DFT results

formula	space group	method	conduction-band effective mass [m_0]
Zn7HgS6Se2	No. 156	PBEsol+D3(BJ)	0.16